{"compound": "Hf0.5Zr0.5O2 in space group Pca2₁ (No. 29)", "system": "biaxially strained (-3%) (101) film, single Hf16Zr16O64 SQS, coherent polarization reversal by exchange of the polar and nonpolar spacer layers", "method": "PBEsol", "remark": "not checked against measurements", "spontaneous polarization P_s (half the switched charge along c) [μC/cm²]": 60.6}
{"compound": "Ga and Gd co-doped wurtzite AlN (4.17% and 4.17% of cation sites, respectively)", "system": "unstressed, one Al44Ga2Gd2N48 SQS, uniform polarity inversion across the flat-layer hexagonal state", "method": "r2SCAN+rVV10", "spontaneous polarization P_s (half the switched charge along c) [μC/cm²]": 131.5, "mean anion travel with respect to the cation sublattice [Å]": 1.183, "path-averaged effective charge of an anion [e]": -2.97}
{"compound": "w-AlN with 6.25% O on the anion sublattice and 2.08% compensating vacancies on the cation sublattice", "system": "(0001) film at -2% biaxial strain, Al47N45O3 cell, uniform polarization reversal through the layered hexagonal structure", "method": "r2SCAN", "spontaneous polarization P_s (half the switched charge along c) [μC/cm²]": 140.1}